Calculated properties

Within r2SCAN+rVV10, the reaction SnCl2(g) → SnCl2* (addition to dangling bonds; the Sn atom bridges the two sites) at the two atoms of one dimer (bare Si and bare Si) on otherwise H-covered Si(001)-2×1 (2.36 nm² cell) is found to have a length of the new Sn-Si bond in the product (shorter of two) of 2.59 Å and a length of the new Sn-Si bond in the product (longer of two) of 2.59 Å.